The reaction [C4H9S]* + HfCl4 → Cl* + [C4H9S]HfCl3 at a full inhibitor layer of butanethiol (bound by BuSH → C4H9S* + ½ H2; 5.7 per nm²), less one molecule per cell, on bare Ir(111) slab (1.59 nm² supercell, gas pressure 10 Pa) was studied in transition-state theory on optB88-vdW//r2SCAN+rVV10 (remark: not checked against measurements; from a constrained structure, not a true saddle; the separated products may be too high; the top may be a constrained point on the way into the layer; with estimated vibrations), where its log10 of the net turnover frequency in s⁻¹ at 150 °C, neglecting competing reactions equals -10.2, its log10 of the net turnover frequency in s⁻¹ at 250 °C, neglecting competing reactions equals -8.3 and its log10 of the net turnover frequency in s⁻¹ at 350 °C, neglecting competing reactions equals -6.9.
Within transition-state theory on optB88-vdW//r2SCAN+rVV10, the reaction RuO4 → RuO3* + O* at a full inhibitor layer of 1-octanethiol (bound by OctSH → C8H17S* + ½ H2; 6.1 per nm²), less one molecule per cell, on bare Cu(111) (1.48 nm² cell, gas at 10 Pa) (remark: not checked against measurements; an unconfirmed saddle; its electronic state is in doubt; the product can fall back, so it assumes a further step that takes 1 s; with estimated vibrations) is found to have a log10 of the net turnover frequency in s⁻¹ at 150 °C, neglecting competing reactions of -7.6, a log10 of the net turnover frequency in s⁻¹ at 250 °C, neglecting competing reactions of -6.0 and a log10 of the net turnover frequency in s⁻¹ at 350 °C, neglecting competing reactions of -4.9.
The reaction AlHMe2 → AlC2H6* + H* (AlHMe2 = hydridodimethylaluminium) on a-SiO2 (4.1 OH/nm²) (1.45 nm² surface unit cell) was studied in ωB97M-V//r2SCAN+rVV10 (remark: r2SCAN+rVV10 missed its lab check on barriers; one patch of a glass that a learned potential made; the slab has a lower form), where its Ea from the adsorbed state equals 1.09 eV and its TS energy relative to separated reactants equals -0.17 eV.
Within rev-vdW-DF2//r2SCAN+rVV10, the reaction O-H* + MoCl5 → O-MoCl4* + HCl at a full inhibitor layer of (dimethylamino)trimethylsilane (bound by SiMe3(NMe2) + H* → SiC3H9* + C2H7N; 3.4 per nm²), less one molecule per cell, on (OH + H)/Si(100)-(2×1) (1 OH and 1 H per dimer, all OH on the same side of the row) (1.18 nm² surface unit cell) (remark: not checked against measurements) is found to have a reaction energy with the products still adsorbed, referenced to the separated reactants of -0.84 eV and a reaction energy to the fully separated products, referenced to the separated reactants of -0.56 eV.